Computed values

## Zr3Cu4Al2 (space group C2/m, No. 12), (001) surface, 14.1 Å thick film
PBEsol results
work function φ: 4.04 eV

## Sc2ZrO (space group P63/mmc, No. 194), (10-10) surface, 10.9 Å thick film
PBEsol results
work function φ: 3.07 eV

## Mg2Zr2Zn (space group I4/mmm, No. 139), (101) surface, 9.3 Å thick film
r²SCAN+D3(BJ) results
work function φ: 3.37 eV

## Ca3Mg2Ag (space group P4/mmm), (110) surface, 5.2 Å film
r2SCAN results
work function φ: 2.78 eV